Calculated properties

| compound | symmetry | case | measured | theory | remark | result |
|---|---|---|---|---|---|---|
| NbSe2I2 | C2/m | - | - | r2SCAN+rVV10 | - | shear modulus 13 GPa; Young's modulus 34 GPa |
| SnGe3 | P-4m2 | - | - | r²SCAN | - | density 5.42 g/cm³; energy above competing phases 48 meV/atom; cohesive energy 3.68 eV/atom; states at Fermi level 0.02 per eV per atom |
| Cu2CdO4 | I41/a, #88 | - | - | r2SCAN with independent particles and HSE06's gap, where absorption reaches 1 per μm | 0.31 eV above the gap | photon energy at which absorption reaches 1 per μm 2.06 eV |
| Ca3CdO4 | Pmmn | - | - | r2SCAN+rVV10 | - | energy of formation -2.69 eV per atom |
| Hg3SbI2Cl | Pm | - | - | HSE06 with spin-orbit coupling where it matters, averaged at 300 K | - | mean hole mass in HSE06 0.29 mₑ |
| Ba3V2O8 | R-3m | - | optical gap 4.0 eV (rhombohedral, fundamental absorption boundary, optical absorption), density 5.14 g/cm³ (hexagonal, 298 K) | r2SCANh | - | theoretical least direct gap 5.31 eV; density 5.19 g/cm³; energy above competing phases -143 meV/atom |
| GdWO4Br | P-1 | - | - | r2SCAN+U | - | density 6.28 g/cm³; energy above competing phases -13 meV/atom |
| Ti5InAl4 | P4/mmm, #123 | - | - | r²SCAN | - | density 4.61 g/cm³; energy above competing phases 6 meV/atom; cohesive energy 4.42 eV/atom; states at Fermi level 0.79 per eV per atom |
| Sr7Sn3O2 | Cmmm | - | - | r2SCAN, with independent particles | - | film's extinction coefficient k at 193 nm 1.47; film's refractive index n at 193 nm 1.03 |
| PrAg2Sn2 | I4/mmm | (001) surface | - | r2SCAN+rVV10 | - | work function 4.07 eV |
| ScZr2Te4 | C2/m, #12 | - | - | the Boltzmann equation for a metal (on r2SCAN's electron-phonon coupling, with PBEsol's spin-orbit correction) | - | mean free path of electrons at 300 K in r2SCAN, with any correction for spin-orbit coupling 1.5 nm; phonon-limited resistivity at 300 K in r2SCAN, with any correction for spin-orbit coupling 289.63 μΩ cm; resistivity at 300 K of a square wire 8 nm wide in r2SCAN, with any correction for spin-orbit coupling 241.7 μΩ cm; Drude lifetime of the electrons at 300 K in r2SCAN, with any correction for spin-orbit coupling 3.3 fs; ratio of the highest to the lowest resistivity by direction 3.22; phonon-limited resistivity at 300 K along the best direction 222.35 μΩ cm |
| PbAl2Te4 (210) surface | P4/nbm, #125 | - | - | r2SCAN+rVV10 | perhaps lowered by a distortion | surface energy 0.29 J/m² |